Calculations on an O vacancy with added H and F near the interface of GeO2 on Ge(001) (d_int = 0.4 Å (in a-GeO₂, from interface #1)) with hybrid DFT (HSE06) (remark: one site in one model; shallow levels aren't counted) yield a charge state of lowest formation energy with E_F at the germanium valence band edge of 2 e and an equilibrium charge state at E_F = E_C in Ge of 0.00 e.